Calculated properties

Formula & System & Functional & Al-C bond length in the transition state (breaking bond) [Å] & Magnitude of the TS imaginary frequency with the slab atoms held fixed [1/cm] & net Bader charge on the adsorbate in the activated complex [e] & Change in forward activation energy on including zero-point energy [eV] \\
\hline
dissociation of Al(CH$_{3}$CH(CH$_{2}$)CH$_{3}$)2(acac)* into Al(CH$_{3}$CH(CH$_{2}$)CH$_{3}$)(acac)* and CH$_{3}$CH(CH$_{2}$)CH$_{3}$* on Al/Sc-terminated Al$_{3}$Sc(111) & acac: acetylacetonate & rev-vdW-DF2 & 2.68 & 237 & -2.22 & -0.06 \\
reaction Al(N(CH3)2)2(Cp)* → Al(N(CH3)2)2* + (Cp)* on Al-terminated RuAl(100) & - & rev-vdW-DF2 & 3.16 & 215 & -1.12 & -0.02 \\